First-principles data

Calculations on the recoil ejection of F from the surface of F/Si(100)-(2×1) (two F per dimer, one on each atom) (single trajectory, topmost F bonded to 1 surface Si atom and given 6.914 eV of kinetic energy along the outward normal, 1.18 nm² supercell, T = 0 K) with r2SCAN molecular dynamics yield a maximum restoring force F_max on F of 4.15 eV/Å, a vertical distance risen by F at the point of strongest force of 0.53 Å, a polar emission angle as the F comes clear of the surface of 20 °, a lateral KE of the ejected F as it comes clear of 0.08 eV, a slab kinetic energy as the F atom clears the surface of 0.34 eV and a max. displacement in the slab as the F gets clear of 0.49 Å.
With r2SCAN molecular dynamics, we obtain for the recoil ejection of F from the surface of rearranged form of amorphous SiO2 with F (single trajectory, topmost F bonded to 1 surface Si atom and given 8.741 eV of kinetic energy along the outward normal, 1.45 nm² supercell, T = 0 K) (remark: a learned potential made the glass) a maximum restoring force F_max on F of 4.90 eV/Å, a vertical distance risen by F at the point of strongest force of 0.62 Å, a polar emission angle as the F comes clear of the surface of 31 °, a lateral KE of the ejected F as it comes clear of 0.28 eV, a slab kinetic energy as the F atom clears the surface of 0.43 eV and a max. displacement in the slab as the F gets clear of 0.51 Å.
Calculations on the recoil ejection of F from the surface of clean W(110) surface after addition of 3.5 F/nm² (5.498 eV primary knock-on atom F in the topmost position, 2 F–W bonds to the slab, directed along the normal toward vacuum, 0.85 nm² cell, 0 K, one simulation) with r2SCAN molecular dynamics yield a maximum restoring force F_max on F of 2.93 eV/Å, a vertical distance risen by F at the point of strongest force of 0.62 Å, a polar emission angle as the F comes clear of the surface of 5 °, a lateral KE of the ejected F as it comes clear of 0.01 eV, a slab kinetic energy as the F atom clears the surface of 0.13 eV and a max. displacement in the slab as the F gets clear of 0.09 Å.